Calculated properties

crystal & system & method & remark & shift in the O K-edge absorption threshold with respect to the same atom without the defect [eV] & change in oxygen K-edge X-ray absorption centroid energy from that of the same atom without the defect [eV] \\
\hline
amorphous InGaZnO4 & O atom (of a hydroxyl; neighbours Ga at 1.91 Å (which has 5 O), In at 2.27 Å (6 O), In at 2.57 Å (6 O); H at 0.982 Å; 0.98 Å from the defect) at interstitial H (charge +1; as a hydroxyl; nearest metals Ga at 2.4 Å, In at 2.5 Å, In at 2.7 Å, In at 2.9 Å and In at 3.0 Å) & LAK with a full core hole on r2SCAN geometries & such values missed their lab check; a learned potential made the glass & 1.99 & 1.16 \\